Computed values

According to LAK on r²SCAN geometries, a Ga atom (bonded to 4 O at 1.82 to 1.95 Å) in amorphous In-Ga oxide (In:Ga = 3:1) (defect-free, quenched sample 7) (remark: such values missed their lab check; a learned potential made the glass) has a ⁷¹Ga C_Q of 23.8 MHz.

According to LAK on r²SCAN geometries, Hg-doped InP (F-43m, 6.1×10²⁰ cm⁻³, 3.12% of In sites substituted) (neutral dopant repeated periodically, cell clamped at the dopant-free r2SCAN+rVV10 lattice, SO coupling ignored) (remark: the same calculation in HSE06 missed its lab check) has an increase in the optical gap ΔEg,opt of 0.200 eV, a hole effective mass from the plasma frequency of 0.560 mₑ and a bare plasma energy of 1.23 eV.

At the r²SCAN level, a Zn atom (bonded to 4 O; 3.28 Å from the defect) at interstitial H (charge +1; as a hydroxyl; nearest metals Ga at 2.3 Å, Zn at 2.6 Å, Zn at 2.6 Å, Ga at 3.1 Å and Zn at 3.1 Å) in amorphous Ga-Zn oxide (Ga:Zn = 2:1) (remark: not checked against measurements; a learned potential made the glass; without the cell's charged background, about 0.2 eV higher per unit of positive charge; with the core hole its sign may differ) shows an initial-state Zn 1s core-level shift (CLS) from the mean Zn binding energy in the defect-free film of 0.17 eV and a Zn 1s binding energy shift in the initial-state approximation, relative to the same atom without the defect of -0.17 eV.

At the r²SCAN level, In2O3 (Ia-3) with Mn on 3.12% of the In sites (9.5×10²⁰ cm⁻³) (periodic array of neutral dopants, site beside 6 O, at the undoped r2SCAN lattice, a competing form, moved to the site beside 6 O, site symmetry -3) (remark: not checked against measurements) shows an energy relative to the preferred form with site symmetry 2 of 0.29 eV, a mean NN distance dNN of Mn of 2.066 Å, a Mn off-center displacement of 0.00 Å and a supercell magnetic moment per dopant atom of 3.93 μB.

According to B3LYP-D4/C-PCM with no outer waters, aqueous [Pb(H2PO4)2(H2O)3] (roughly square pyramidal, singlet, ligand bound by 2 phosphoryl O, protonated at phosphoryl O ×4; ligand, in any protonation state: phosphate) has an oxygen–hydrogen bond length for the most positive hydrogen of 0.973 Å, a zero-point vibrational energy of 394.0 kJ mol⁻¹ and a co-ordination number of the lead centre of 5.

According to HSE06, a pair made of interstitial H and Nb substituting for Hf (Hᵢ–Nb_Hf) in monoclinic HfO₂ (P2₁/c) (spin state with total moment 0 μB for defect charge 0 and 1 μB for defect charge -1) has a configuration-coordinate difference ΔQ between the q = 0 and q = -1 equilibrium geometries of 1.75 amu^½ Å and a largest atomic displacement between the 0 and -1 charge states of 0.18 Å.

At the HSE06 on r²SCAN geometries level, Zn₂SnO₄ (P₄₁₂₂), with 6.25% of Zn replaced by Ce (1.5 × 10^21 cm^-3) (ordered array of neutral impurities, 4 nearest-neighbor O, pure host's r2SCAN lattice, local symmetry 2, spin-orbit coupling neglected) (remark: not checked against measurements) shows an EF − EC (rigid-band approximation, undoped host at the same electron concentration) of 1.385 eV and a rigid-band DOS at EF of the host at the same n-type carrier concentration of 2.2e+21 per eV per cm³.

According to PBEsol, randomly placed Ru atoms on Ir sites in Ir (Fm-3m) (5.8 per 100 lattice sites) has a N(EF) of 0.87 states/(eV atom).

At the r²SCAN+rVV10 level, the band of the bend of OH bonded to Si (mixed with the motion of the slab's own bonds; the lower in wavenumber of 2 such; 2 modes per cell) at the reacting site after the step O-SiMe3* + ZrCl4 → O-ZrCl3* + SiMe3Cl (earlier: SiMe3(NMe2) binds at O-H and loses NMe2 as HNMe2) on low-cristobalite SiO₂(101) (single-silanol coverage: 4.9 nm⁻²) (computational cell 1.6 nm² in area) (remark: such values missed their lab check in r2SCAN+rVV10; the product may have lower forms; less sure, as it couples to atoms that were held) shows a harmonic band position averaged over modes with intensities as weights of 863 cm^-1.

At the PBEsol ΔSCF on r²SCAN+rVV10 geometries level, a surface O atom (bonded to H and Zn, and to Al of the adsorbate; donating an H bond to O; level with the adsorbate-free surface's top heavy atom) beside the adsorbed product of the step O-H* + AlMe3 → O-AlMe2* + CH4 on wurtzite ZnO(10-10) hydroxylated to 3.0 terminal and 3.0 bridging OH plus 3.0 adsorbed H₂O per nm² (coverage 0.75 × 10¹⁴ cm⁻²) (remark: its lab check passed, but had no case like this; the product may have lower forms) shows an EB(O 1s) (adsorbate-free surface E_vac = 0, calibrated to one experimental line) of 536.06 eV and a binding energy offset of the oxygen 1s photoemission peak from the substrate's own peak of 1.01 eV.

According to ωB97M-V/SMD//B3LYP-D4, the aqueous cleavage of the Si-O bond of Si(OH)2F-OH by two HF (3 additional explicit water molecules, 1 M preassociated etchant, associative pathway) (remark: this method missed its lab check) has a ΔG‡(25 °C, largest rise from reactants or any earlier minimum) of 44.7 kJ mol⁻¹ and a log10 of the Eyring rate constant per bond (s⁻¹) at 25 °C and 1 M preassociated etchant of 5.0.

At the r²SCAN+rVV10 level, one Cs atom on free-standing monolayer 1H-MoTe2 with O in place of one Te of the upper face (where it lands from above, in a periodic sheet of 63 atoms) shows a HOMO energy relative to the vacuum level on the atom's side of -3.69 eV and an absolute LUMO level on the vacuum scale, atom side of -3.33 eV.

According to rev-vdW-DF2//r²SCAN+rVV10, diamond(100)-(2×1), with one H on each dimer atom, after replacing 11.9 H per nm² by Br (periodic surface cell, 1.01 nm² in area) (remark: a rebuilt layer, which a real surface needn't reach; r2SCAN+rVV10 missed its lab check on level shifts) has a shift of the vacuum level from the unmodified surface, relative to the potential deep in the slab of 1.94 eV.

At the r²SCAN level, a pair made of the O self-interstitial and Sn substituting for In (Oᵢ–Sn_In) in monoclinic Ga1 In1 O4 Zn1 (P2/m) (ordered cation arrangement, at the In site with 6 O nearest neighbours, mean distance 2.19 Å, net magnetization 1 μB in charge state 0 and 0 μB in charge state -1) (remark: one charge is never the lowest (negative U); it has rearranged away from the named sites; the pair isn't bound at some charges; this method missed its lab check) shows a (0/-1) CTL above the VBM of 1.22 eV and a (0/-1) CTL below the CBM of 0.57 eV.

At the HSE06-D3(BJ)//r²SCAN+rVV10 with a ωB97M-V cluster correction level, the etch step (*Ge)2(*GeH)Ge(OH) + HCl(g) → (*Ge)2(*GeH)GeCl + H2O(g) (HCl replacing OH) on dimerized Ge(100)-(2×1) with one OH at the same end of every dimer in the row and one H at the opposite end (reacting Ge with initial Ge–O 1.80 Å and Ge–Ge 2.44, 2.45, 2.52 Å, 1.80 Å bond cleaved, 1.28 nm² supercell) (remark: r2SCAN+rVV10 missed its lab check on barriers; a higher saddle may lie on the way; a proton is already shared or passed in the adsorbed state; the saddle covers only a later part of the step) shows an Ea (from the adsorbed state) of 0.18 eV.

At the B3LYP-D4/C-PCM level, the second transition state in the aqueous cleavage of the Zn-O bond of Zn(OH)(H2O)2-OGa(OH)2(H2O) (a cluster model of an oxide of In, Ga, Zn or Sn, such as IGZO or ITO) by HF (3 further explicit waters, etchant at 1 mol/L, a path on which the metal first binds the new group; at this point: Zn-O breaks) shows an unsigned wavenumber of the imaginary mode of 82 cm^-1.

According to PBEsol, Zn at the Ir(111)/TaN(0001) coincidence interface with Ta-terminated WC-type TaN (A = 1.02 nm² per solute, coincidence lattice of 16:13 surface meshes, azimuthal rotation 13.9°, TaN strained by 2.7% and 2.7%) (remark: not checked against measurements; an idealized interface, with no sites tried inside the TaN) has a minimum segregation energy over all sites, relative to a substitutional site in bulk Ir (negative if bound) of -0.24 eV.

According to PBEsol, the band of the antisymmetric C-H stretch of CH3 bonded to N (the lower in wavenumber of 2 such; 2 modes per cell) at the reacting site after the step SiMe2(NMe2)2 → SiMe2(NMe2)* + NMe2* on bare (0001) surface of α-Al₂O₃ (computational cell 1.4 nm² in area) (remark: not checked against measurements; other bonds also changed, which the equation doesn't show; the product may have lower forms) has an IR intensity per cell with the field normal to the surface of 5.7 km/mol.

According to rev-vdW-DF2, an ordered monolayer of the carboxylic acid C5H10O2 (R-COOH → RCOO* + ½ H2, R = butyl) on bare TiC(100) surface (4.29 molecules/nm², 2 per cell) has a total number of gauche linkages in the tails of 0 per cell, a mean count of surface attachment bonds of 2 per molecule and a mean bond length between adsorbate O and surface Ti of 2.06 Å.

At the r²SCAN-D4/SMD//B3LYP-D4 with 12 explicit outer waters level, the aqueous protolytic equilibrium [Sn(C₆H₅N₃)(H₂O)₃]²⁺ ⇄ [Sn(C₆H₅N₃)(OH)(H₂O)₂]⁺ + H⁺ (ligand, in any protonation state: benzotriazole) (remark: the same calculation in ωB97M-V/SMD missed its lab check; the method's mean absolute error on like measurements is 2.6 log units) shows a pKa value at 25 °C of 2.4.

According to r²SCAN+rVV10 on rescaled r²SCAN geometries, O trapped at a vacancy of Ti in hexagonal C2 Si1 Ti3 (P6₃/mmc) (lowest-energy Ti site, O coordinated by 3 Ti, one Si atom moved from its own sublattice to the Ti sublattice) (remark: not checked against measurements; the lowest interstitial has a host atom off its site, which may take a high barrier to reach; the lone vacancy reconstructs, with one Si atom moved from its own site to a site of Ti) has an interstitial O–vacancy binding energy without zero-point correction (positive = attractive) of 1.44 eV and an energy released when the vacancy captures an interstitial O atom (positive if exothermic, with r²SCAN zero-point correction) of 1.44 eV.

According to PBEsol, a free-standing 0.87 nm diameter [110] nanowire of Co (Fm-3m) (14 atoms per repeat) (remark: not checked against measurements) has an excess energy with respect to bulk at 0 K of 0.848 eV per atom and an effective surface energy γ_eff at 0 K (excess energy per nominal area) of 2.85 J/m².

At the r²SCAN level, an O atom (bonded to 1 In and 3 Zn; to 1 In and 2 Zn without the defect; 2.68 Å from the defect) at an O vacancy with one H 2.5 Å away (charge -1; as H on metal; the missing O was bonded to 1 In and 3 Zn; the metals nearest to the vacant site are Zn at 1.5 Å, Zn at 1.7 Å, In at 2.1 Å, Zn at 2.1 Å and Zn at 3.1 Å) in amorphous In-Zn oxide (In:Zn = 1:3) (remark: such values missed their lab check; a learned potential made the glass; it may ionize in a larger cell; metals trap two of the electrons, and in HSE06 such forms are almost never as stable as charge +1; the sign means little, as η is near 1) shows an electric quadrupole coupling constant C_Q of the O-17 nucleus of 3.20 MHz and an EFG tensor asymmetry of 0.91.

According to optB88-vdW//rev-vdW-DF2, the reaction Ti(N(CH3)2)2Cl2* → Ti(N(CH3)2)2Cl* + Cl* on Al-terminated γ-TiAl(110) precovered with 17.5 Al per nm² (slab area 1.37 × 10⁻¹⁴ cm² per cell) (remark: the same calculation in rev-vdW-DF2 missed its lab check on clean surfaces' barriers) has a transition-state energy relative to the adsorbed reactant of 0.23 eV, an ETS relative to the gas-phase reactant of -1.41 eV and a difference in gas-referenced transition-state energy between the covered and clean surfaces (covered − clean) of 0.43 eV.

At the HSE06 level, a pair made of interstitial H and Zr substituting for Y (Hᵢ–Zr_Y) in cubic Y₂O₃ (charge -1, spin 1/2, on the Y site with 6 O at a mean 2.28 Å, about C1 symmetry, nucleus: O with 1 Zr at 2.17 Å and 3 Y at 2.25 to 2.32 Å, 2.17 Å from the atom with the most spin) shows an isotropic part of the ¹⁷O hyperfine tensor of -6.83 MHz, an axial component of the ¹⁷O hyperfine tensor, (A∥ − A_iso)/2 of -3.31 MHz, a ¹⁷O quadrupole coupling constant of -0.80 MHz, an asymmetry parameter of the electric-field-gradient (EFG) tensor of 0.50, a ∫(ρ↑ − ρ↓) dV over the atom's Voronoi cell of 0.056 electrons and a s-orbital spin population in the atom's PAW sphere of 0.001 electrons.

According to RPBE on rescaled rev-vdW-DF2 geometries, substitutional Nb at a site 2.1 Å below the Ru(0001) surface (remark: the same calculation in rev-vdW-DF2 missed its lab check on pure metals) has a ΔE_sub (Nb from Nb(s), Ru to Ru(s)) of -0.97 eV and an energy of the impurity at this site relative to the same kind of site 4.2 Å deep (negative means more stable here) of -0.48 eV.

According to r²SCAN molecular dynamics, one impact of a neutral 25 eV Xe atom on monolayer MoS₂ (normal-incidence trajectory aimed 0.1 Å off the highest Mo, 1.77 Å from one top-layer S and 1.80 Å from another, slab at 0 K, depths from the highest host atom, positive downward) (remark: one trajectory, not a mean) has a depth coordinate of the projectile at time 111.6 fs of -0.34 Å, a depth coordinate of the projectile at time 196.6 fs of -0.73 Å, a depth coordinate of the projectile at time 230.5 fs of -1.36 Å, a depth coordinate of the projectile at time 255.4 fs of -2.00 Å and a depth coordinate of the projectile at time 303.7 fs of -3.32 Å.

According to HSE06, P_In near the interface of pseudomorphic In₀.₅Ga₀.₅As on InP(001) (at a depth of 1.0 Å in the InP from interface 1, with 2 As + 2 P as nearest neighbors) (remark: one site in one model; this method missed its lab check) has an isotropic 75As hyperfine splitting constant of the atom bearing the most spin density, in the +1 charge state of 644.9 MHz.

At the r²SCAN molecular dynamics level, the recoil ejection of Cu from the surface of initially clean Cu(111) with 27.3 H atoms added per nm² (kick along the outward normal to the Cu atom, which has 9 Cu-Cu and 4 Cu-H bonds to the surface and lies 0.98 Å below the highest atom, 0.66 nm² cell at 0 K, one trajectory after a recoil of 6.027 eV, the departing fragment being the kicked atoms with any ligands that hung on them, less any that have broken away) (remark: may be off, as the trajectory didn't conserve energy well) shows a restoring force on the departing fragment at 13.58 fs of 0.29 eV/Å, a restoring force on the departing fragment at 24.33 fs of 0.63 eV/Å, a restoring force on the departing fragment at 37.48 fs of 1.79 eV/Å, a restoring force on the departing fragment at 50.68 fs of 2.19 eV/Å, a restoring force on the departing fragment at 66.08 fs of 2.02 eV/Å and a restoring force on the departing fragment at 83.69 fs of 1.63 eV/Å.

At the HSE06 level, N substituting for O near the SiO₂/GaN interfaces on both polar faces (interface 1, GaN (0001) (Ga face)/amorphous SiO₂, d = 5.8 Å into the SiO₂, site bonded to 2 Si atoms) (remark: one site in one model) shows a total spin magnetisation in charge state 0 of 1 μB, a shortest bond distance from the N atom, to a neighbouring Si, charge state 0 of 1.718 Å, an intrinsic atomic orbital (IAO) partial charge of N in charge state 0 of -0.80 e and a largest atomic Hirshfeld spin population, on N, charge state 0 of 0.77 μB.

According to RPBE//r²SCAN+rVV10, the reaction Al(OiPr)* + 2 F* → Al vacancy + AlF2(OiPr)(g) at a top Al atom (originally bonded to 6 F) on 6-fold site of α-AlF₃(01-12) (periodic surface cell, 1.92 nm² in area) (remark: not checked against measurements) has an energy cost of releasing the etch product from the surface into the gas phase of 3.07 eV.

At the HSE06 ΔSCF on r²SCAN geometries level, a pair made of an In vacancy defect and Te substituting for As (v_In–Te_As) in CuAu-I ordered InGaAs₂ (P-4m2) (In and Ga in alternate (001) planes (the real alloy is mostly random), charge -2, atom: Te with 2 Ga at 2.68 Å and 1 In at 2.81 Å, part of the defect) (remark: such values missed their lab check, which had only other elements; one k-point can split like atoms by about 0.3 eV) shows a Te 3d core-level binding energy shift relative to substitutional Te on the As site in charge state +1 of -1.01 eV.